DFT results

porous organosilicate glass (SiCOH) with two methyl groups to three Si (modelled as Si27C18O45H54), reaction Si-O + HBr → Si-Br + H-O of one molecule with one Si-O bond, at one 1.62 Å bond picked as typical, with the attacked Si bonded to 3 O and 1 C, and the leaving O to 2 Si at an angle of 141° to the bond, at the transition state; r²SCAN+rVV10 (remark: the glass is a bond-switching model); distance from the attacked Si to the leaving O: 1.93 Å; distance from the attacked Si to the molecule's Br: 2.55 Å; distance from the molecule's Br to the transferred H: 2.07 Å; distance from the leaving O to the transferred H: 0.99 Å
amorphous Si2N2O, reaction Si-O + HF → Si-F + H-O of one molecule with one Si-O bond, at one 1.63 Å bond picked for a low transition state, with the attacked Si bonded to 3 O and 1 N, and the leaving O to 2 Si at an angle of 120° to the bond, in the product; r²SCAN+rVV10 (remark: a learned potential made the glass; the attacked bond doesn't fully break); distance from the attacked Si to the leaving O: 1.90 Å; distance from the attacked Si to the molecule's F: 1.63 Å; distance from the molecule's F to the transferred H: 2.33 Å; distance from the leaving O to the transferred H: 0.99 Å
SiO2 glass with six Si atoms per OH group (represented by Si36O75H6), reaction Si-O + HCl → Si-Cl + H-O of one molecule with one Si-O bond, single site picked for low TS energy, d(Si–O) = 1.64 Å, attacked Si coordination 4 O, leaving O coordination 2 Si, ∠Si–O–Si = 125°, results for the product; r²SCAN+rVV10 (remark: the glass is a bond-switching model); distance from the attacked Si to the leaving O: 2.95 Å; distance from the attacked Si to the molecule's Cl: 2.03 Å; distance from the molecule's Cl to the transferred H: 2.55 Å; distance from the leaving O to the transferred H: 0.97 Å
a-SiO2, reaction Si-O + H2S → Si-SH + H-O of one molecule with one Si-O bond, at one 1.64 Å bond picked for a low product, with the attacked Si bonded to 4 O, and the leaving O to 2 Si at an angle of 128° to the bond, in the product; r²SCAN+rVV10 (remark: a learned potential made the glass); distance from the attacked Si to the leaving O: 2.86 Å; distance from the attacked Si to the molecule's S: 2.11 Å; distance from the molecule's S to the transferred H: 3.44 Å; distance from the leaving O to the transferred H: 0.97 Å
carbon-bridged OSG (SiCOH) with bridging CH2:O = 1:3 (model Si32C16O48H32), reaction Si-O + H2 → Si-H + H-O of one molecule with one Si-O bond, at one 1.62 Å bond picked for a low product, with the attacked Si bonded to 4 O, and the leaving O to 2 Si at an angle of 162° to the bond, with the molecule beside it, before it reacts; r²SCAN+rVV10 (remark: the glass is a bond-switching model); distance from the attacked Si to the leaving O: 1.62 Å; distance from the attacked Si to the molecule's attacking H: 3.91 Å; distance from the molecule's attacking H to the transferred H: 0.74 Å; distance from the leaving O to the transferred H: 2.99 Å